Computed values

formula  case  functional  remark  net GPC (Al, 200 °C) [atoms/nm²]  net GPC (Ni, 200 °C) [atoms/nm²]
thermal ALD of NiAl on Al-terminated NiAl(100) from Ni(dmap)2, then AlH(CH3)2  doses: 10 Pa for 2 s then 100 Pa for 10 s, with 5 s purges, dmap: 1-dimethylamino-2-propoxide  a mean-field microkinetic model on RPBE//rev-vdW-DF2 (worse than guessing on published processes)  this model missed its lab check; growth from the precursor alone may be false; the precursor already loosens a ligand as it lands; the model has no sink for the precursor's carbon, so any that stays limits growth; saturation is unsure, as dense layers rebuild the surface; unlimited, CVD-like growth from an endless supply of gas, off the film's composition, with solid C favoured; the amount may depend on the film's assumed reach; the co-reactant alone keeps depositing its own metal  58  29